Calculated properties

Pb2Hg4Se3S3 (P1); LDA; mean electron effective mass 0.28 electron masses
TlCdFI2 (P2_1/m); rVV10; volume 31.3 Å³ per atom